Simulation summary

Task: estimate the RPBE result for MeSH adsorbed on bare W(110) (coverage 0.88 per nm², reacted: split into CH3S (on W) and H (on W), 1 S-H bond opened) (remark: the same calculation in r2SCAN+rVV10 missed its lab check; other products may be lower).
Answer: reactive adsorption energy from the gas (negative if exothermic) -2.50 eV